Simulation summary

## monoclinic Sn4Pb2S4TeSe (Cm), superlattice with a 1 + 1 repeat
mBJ results
effective mass of electrons: 0.35 m0

## tetragonal AuCuBa4As2 (P4/nmm), superlattice with a 2 + 2 repeat
PBEsol results
remark: doubtful
effective mass of electrons: 0.12 m0

## trigonal CuYMgAs2 (P3m1)
PBEsol results
remark: doubtful: the gap is so narrow that the bands may be inverted
effective mass of electrons: 0.47 m0

## hexagonal ZnRbP (P6_3/mmc)
r2SCAN results
remark: doubtful
effective mass of electrons: 0.19 m0